Simulation summary

Zn₂Rh₇Ba₃ (R3̄m, rhombohedral) | r2SCAN meta-GGA | imaginary part of the interband dielectric function at 0.5 eV: 69 | imaginary part of the interband dielectric function at 0.75 eV: 55 | imaginary part of the interband dielectric function at 1 eV: 47 | imaginary part of the interband dielectric function at 1.25 eV: 35 | imaginary part of the interband dielectric function at 1.5 eV: 31 | imaginary part of the interband dielectric function at 2 eV: 22
CaCsAsO₄ (P2₁/m, monoclinic) | r2SCAN meta-GGA | ⟨V_Bader⟩(Cs): 36.4 Å3 | ⟨V_Bader⟩(Ca): 12.5 Å3 | ⟨V_Bader⟩(As): 7.7 Å3 | ⟨V_Bader⟩(O): 17.7 Å3
CoNb₄Si (P4/mcc, tetragonal) | r2SCAN meta-GGA | electric field gradient V_zz at Nb: 4.90 ×10²¹ V/m² | EFG asymmetry parameter η at the Nb site: 0.23 | absolute value of the nuclear quadrupole coupling constant of niobium: 37.9 MHz | highest Nb NQR frequency: 6.29 MHz | electric field gradient V_zz at Co: 2.06 ×10²¹ V/m² | EFG asymmetry parameter η at the Co site: 0.00
AgAsSe (P21) | r2SCAN meta-GGA | Ag 4d orbital occupancy per atom: 9.8 | Ag 4d-band center vs. E_F (occupied states): -4.09 eV | As 4s orbital occupancy per atom: 1.8 | As 4s-band center vs. E_F (occupied states): -10.63 eV | As 4p orbital occupancy per atom: 3.1 | Se 4p orbital occupancy per atom: 4.6
Ga₅Co₄Mg (P4/mmm, tetragonal) | r2SCAN meta-GGA (remark: metallic, and in good metals electrons carry most of the heat) | B/G: 2.39 | longitudinal sound velocity: 5.01 km/s | sound velocity v_T (shear mode): 2.60 km/s | Debye-averaged speed of sound: 2.91 km/s | θ_Debye: 369 K | minimum lattice thermal conductivity: 1.0 W/m-K
Y2Zn2Ge3 (Cmcm) | r2SCAN meta-GGA | plasma frequency: 2.24 eV | RMS Fermi velocity: 4.74 ×10⁵ m/s | ρ_0λ product: 50.8 ×10⁻¹⁶ Ω m² | smallest intraband plasma frequency: 2.00 eV | maximum plasma frequency: 2.47 eV | resistivity × MFP along the best axis: 43.5 ×10⁻¹⁶ Ω m²
AlCuCoV (F4̄3m, cubic) | r2SCAN meta-GGA | C11: 208 GPa | C12: 145 GPa | C44: 111 GPa
Co₂RbCs₃Cl₈ (P3̄m1, trigonal) | r2SCAN+U+rVV10 | Cl 3p orbital occupancy per atom: 5.7 | barycentre of the filled part of the Cl 3p band referenced to the valence band edge E_v: -1.60 eV
WCrMnAl (F-43m) | r2SCAN meta-GGA | plasma frequency: 2.89 eV | RMS Fermi velocity: 2.37 ×10⁵ m/s | ρ_0λ product: 15.1 ×10⁻¹⁶ Ω m² | transport spin polarization: -93 %
Fe₂ScP₂ (I4/mmm, tetragonal) | r2SCAN meta-GGA | average imaginary part of the interband relative permittivity (800–2500 nm): 27
Tutton salt Cs₂Cr(SO₄)₂·6H₂O | r2SCAN+U shifted to the HSE06 gap | refractive index n (λ → ∞): 1.51 | ion-clamped dielectric constant: 2.27 | refractive index at a wavelength of 589 nm: 1.52 | birefringence in the long-wavelength limit: 0.013 | birefringence (λ = 589 nm): 0.014 | Abbe value: 81
PdCa₃ (Pnma, orthorhombic) | r2SCAN meta-GGA | shortest Ca–Pd distance: 2.88 Å
MnNiAg₂O₄ (P2/m, monoclinic) | r2SCAN+U | net magnetic moment μ: 0.00 μB/atom
Sr2CrSbO6 (P21/c) | r2SCAN+U | Cr 3d orbital occupancy per atom: 4.1 | barycentre of the filled part of the Cr 3d band referenced to the valence band edge E_v: -2.29 eV | Sb 5s orbital occupancy per atom: 0.6 | barycentre of the filled part of the Sb 5s band referenced to the valence band edge E_v: -8.67 eV | Sb 5p orbital occupancy per atom: 1.0 | barycentre of the filled part of the Sb 5p band referenced to the valence band edge E_v: -5.48 eV
Hf3Mn2In (P4/mmm) | r2SCAN meta-GGA (remark: metallic, and in good metals electrons carry most of the heat) | B/G: 1.98 | longitudinal sound velocity: 4.46 km/s | sound velocity v_T (shear mode): 2.45 km/s | Debye-averaged speed of sound: 2.73 km/s | θ_Debye: 312 K | minimum lattice thermal conductivity: 0.77 W/m-K
FeAg₂SrF₈ (P2/m, monoclinic) | r2SCAN+U | V/N: 14.3 Å³/atom